compound  space group  theory  remark  E_f [eV per atom]
WCo4Al3  I4/mmm  GGA-PBEsol  -  -0.4
MgPtPd2  P4/mmm  GGA-PBEsol  -  -0.5
TaMoRu3Ag3  P-6m2  GGA-PBEsol  -  0.3
Ti6Ga2N  I4/mmm  LDA  doubtful: it includes the strain energy of another functional's geometry  -0.8
K2TeO4  I4/mmm  TM  -  -1.6
Ti2MoPd  P4/mmm  GGA-PBEsol  -  -0.4
ZnIn2  I4/mcm  PET-OMat-S (machine-learned potential)  -  0.0
ordered In0.8Al0.2As0.6Sb0.4  Cm  SevenNet-l3i5+D3(BJ) (machine-learned potential)  -  -0.1
ScNb2Si2  P4/mbm  GGA-PBEsol  -  -0.8
HfPd2  Fddd  BEEF-vdW  -  -0.8
Ca2YMg3  P4/mmm  MS-B86bl  -  -0.1
ordered HfTe0.5Se1.5  Cm  rVV10  -  -1.1
KAs3  I4/mcm  HSE  doubtful: it includes the strain energy of another functional's geometry  0.2
MgAg4P2  P42/mnm  r²SCAN  -  0.0
Zn4S3Te  Cm  N12  -  -0.6
IrCoCuAl  F-43m  HSE  -  -0.4